Simulation summary

| Crystal | Space group | Functional | Result |
|---|---|---|---|
| Sr2OsH6 | Fm-3m | r2SCAN+D3(BJ)-ATM | cell volume per atom 12.1 A^3/atom |
| HfTiGe | Ima2 | HSE12s | density of states within about 0.4 eV of the Fermi energy 0.389 states/eV per atom; Voigt–Reuss–Hill shear modulus 98.40 GPa; Young's modulus (Voigt–Reuss–Hill average) 240.7 GPa; highest Γ-point phonon frequency of the simulation cell 297.3 cm^-1; ΔH_mix relative to Hf2Ge (I4/mcm) and Ti2Ge (I4/mcm) 35.66 meV/atom; VRH Poisson's ratio 0.223 |